Crystal, Symmetry, System, Theory, CBM depth below vacuum [eV]
KAsF6 (14-50) surface, "R-3, No. 148", "outermost layer F, subsurface F, F and KAs, from the bulk band edges", DFT-HSE06, 3.3